Computed values

## AlBN2 (space group No. 160)
DFT (LDA) results
remark: doubtful: it includes the strain energy of another functional's geometry
formation energy: -1.50 eV/atom

## HfSiC2 (space group R3m), neutral Hf-on-Si antisite, under +2.25% of biaxial strain in the (0001) plane (on the ordered crystal's own axes), 28-atom cell, from the pure elements
MS2 results
remark: doubtful: it includes the strain energy of another functional's geometry
formation energy: -1.23 eV